crystal & symmetry & system & method & ΔE$_f$ [eV/atom] \\
\hline
Ir$_4$WV & P2/c & m/n superlattice, m = 2, n = 2 & r2SCAN & -0.3 \\
TiFeIrAl & F-43m & - & rMS-RPBEl & -0.9 \\